DFT results

formula, symmetry, system, method, "nearest-neighbour Mo–O distance, charge state -4 [Å]", magnitude of the Mo displacement from its lattice site for defect charge -4 [Å]
Si2ON2, Cmc2_1, Mo_{Si} center, r²SCAN, 1.96, 0.79